| Compound | System | Method | Remark | log10 of the fraction of impinging molecules that react at 250 °C |
|---|---|---|---|---|
| clean TiN (100) facet | reaction [C4H9S]* + Y(MeCp)3 → MeCp* + [C4H9S]Y(MeCp)2 (Y(MeCp)3 = tris(methylcyclopentadienyl)yttrium) at a full inhibitor layer of butanethiol (bound by BuSH → C4H9S* + ½ H2; 5.6 per nm²), less one molecule per cell,, surface cell area 1.78 nm², p = 10 Pa | transition-state theory on optB88-vdW//r2SCAN+rVV10 | not checked against measurements; from a constrained structure, not a true saddle; the reference layer relaxed to a lower form; with estimated vibrations | -41.5 |